GaS, sheet; DFT (PBE); mean distance to the nearest neighbour: 2.375 Å; height between the outermost atoms: 5.143 Å; lattice constant a: 3.644 Å; lattice constant b: 21.79 Å; mean distance from the S site to its 3 nearest neighbours: 2.381 Å
LaYO3 (lanthanum yttrium oxide) (space group P3m1, trigonal), -3.6% (0001) biaxial strain, out-of-plane dimension fixed; DFT (PBEsol); mean distance to the nearest neighbour: 2.264 Å